Simulation summary

InAl$_3$As$_4$ (indium aluminum arsenide) in No. 215, P-on-In substitution (P$_\text{In}$), an ordered alloy by DD-RSH-CAM → most positive stable charge 2 e, lowest thermodynamically stable charge state -1 e